Simulation summary

rock-salt YbS (space group Fm-3m); optB86b-vdW (remark: the same as without the splitting, since it is a metal in optB86b-vdW); maximum phonon frequency at Γ with the non-analytical term correction 232 cm^-1 [experiment: zone-centre LO phonon 272 cm⁻¹ (IR)]
B1 potassium bromide; RPBE; maximum phonon frequency at Γ with the non-analytical term correction 140 cm^-1; ωLO(q → 0) 140 cm^-1 [experiment: zone-centre LO phonon 165 cm⁻¹ (infrared reflectivity oscillator fit)]